formula & case & functional & remark & surface-layer segregation energy, referenced to the ninth layer, negative if favourable [eV] & layer-9-to-layer-2 segregation energy, negative values favour segregation [eV] & E_seg(L9→L1), that site's H going to ½ H2(g), negative if favourable [eV] \\
\hline
H-covered diamond(001)-2×1 & neutral As atom on C's site, slab model with a 1.01 nm² lateral cell & RPBE//r2SCAN+rVV10 & r2SCAN+rVV10 missed its lab check; a carrier lies partly on the slab's underside; includes a rearrangement of the surface; its electronic state is in doubt; may include the trapping of the dopant's carrier & -5.60 & -4.29 & -7.91 \\